With HSE06, we obtain for a Ca dopant on a Dy site (Ca_{Dy}) in cubic Dy₂O₃ (8a site, CN = 6 (O), d_avg = 2.28 Å) (remark: not checked against measurements) a highest stable charge q of 1 e. With DD-RSH-CAM, we obtain for Y on Zr's site in ZrO2 (P42/nmc) (remark: this method missed its lab check) a highest stable charge q of 1 e and a minimum stable charge q_min of -1 e. Calculations on an Ir dopant on a Mg site (Ir_{Mg}) in tetragonal ordered Mg₀.₅Zn₀.₅Se (#115) (atomically ordered alloy) with r2SCAN+rVV10 with HSE06 band edges yield a highest stable charge q of 2 e and a minimum stable charge q_min of -1 e. With r2SCAN with HSE06 band edges, we obtain for Ti on Ce's site in ceria (CeO2) (Fm-3m) (remark: a further charge may be stable; this method missed its lab check) a highest stable charge q of 3 e. With r2SCAN with HSE06 band edges, we obtain for a Ce dopant on a Ga site (Ce_{Ga}) in zinc-blende GaP (#216) (remark: not checked against measurements) a highest stable charge q of 1 e and a minimum stable charge q_min of 0.00 e. With HSE06, we obtain for interstitial K in Al8SbAs7 (F-43m) (an ordered alloy) (remark: a lower state may be missing; this method missed its lab check) a highest stable charge q of 1 e and a minimum stable charge q_min of 0.00 e. With HSE06, we obtain for a Be dopant on a Bi site (Be_{Bi}) in monoclinic BiSbTe₃ (#10) (atomically ordered alloy) (remark: this method missed its lab check) a highest stable charge q of 0.00 e and a minimum stable charge q_min of -1 e. Calculations on Au at an interstitial site (Auᵢ) in rhombohedral AlLaO₃ (#167) with r2SCAN with HSE06 band edges (remark: a further charge may be stable; a lower state may be missing) yield a highest stable charge q of 3 e. Calculations on a Ba dopant on a Sn site (Ba_{Sn}) in tetragonal SnZn₂O₄ (#91) with HSE06 (remark: the carriers may be the host's own; a charge may not be stable; a further charge may be stable) yield a highest stable charge q of 3 e. With DD-RSH-CAM, we obtain for a Si dopant on a S site (Si_{S}) in stibnite Sb₂S₃ (substitutional on Wyckoff letter c (multiplicity 4), antimony coordination number 3, mean neighbour distance 2.75 Å) (remark: a lower state may be missing; a further charge may be stable) a highest stable charge q of 4 e and a minimum stable charge q_min of -2 e. Calculations on F on Te's site in zinc-blende CdTe (F-43m) with HSE06 (remark: this method missed its lab check) yield a highest stable charge q of 1 e and a minimum stable charge q_min of -1 e. Calculations on interstitial Ta in InAl3P4 (P-43m) (an ordered alloy) with HSE06 (remark: a lower state may be missing; a charge may not be stable; this method missed its lab check) yield a highest stable charge q of 4 e and a minimum stable charge q_min of -1 e. Calculations on an Au dopant on a Zn site (Au_{Zn}) in cubic ordered ZnSe₀.₂₅S₀.₇₅ (#215) (atomically ordered alloy) with HSE06 yield a highest stable charge q of 1 e and a minimum stable charge q_min of -1 e. Calculations on a Se dopant on a P site (Se_{P}) in cubic ordered Ga₀.₂₅Al₀.₇₅P (#215) (atomically ordered alloy) with r2SCAN with HSE06 band edges (remark: a further charge may be stable; this method missed its lab check) yield a highest stable charge q of 1 e and a minimum stable charge q_min of 0.00 e. With HSE06, we obtain for Cd on Zr's site in HfZrO4 (P-1) (an ordered alloy) (remark: a charge may not be stable; a further charge may be stable) a highest stable charge q of 1 e. With DD-RSH-CAM, we obtain for a Ni dopant on a Ga site (Ni_{Ga}) in cubic ordered Ga₀.₇₅Al₀.₂₅P (#215) (atomically ordered alloy) (remark: this method missed its lab check) a highest stable charge q of 0.00 e and a minimum stable charge q_min of -1 e. Calculations on a W dopant on an Al site (W_{Al}) in tetragonal ordered AlSb₀.₅As₀.₅ (#115) (atomically ordered alloy) with DD-RSH-CAM yield a highest stable charge q of 1 e and a minimum stable charge q_min of 0.00 e. Calculations on a Be dopant on an In site (Be_{In}) in zinc-blende InSb with DD-RSH-CAM (remark: this method missed its lab check) yield a highest stable charge q of 0.00 e and a minimum stable charge q_min of -1 e. Calculations on interstitial Cu in luzonite Ga3AlAs4 (P-43m) (an ordered alloy) with HSE06 (remark: a lower state may be missing; a charge may not be stable; a further charge may be stable; this method missed its lab check) yield a highest stable charge q of 1 e. With DD-RSH-CAM, we obtain for a Se dopant on a P site (Se_{P}) in zinc-blende AlP (remark: a further charge may be stable; this method missed its lab check) a highest stable charge q of 1 e and a minimum stable charge q_min of 0.00 e.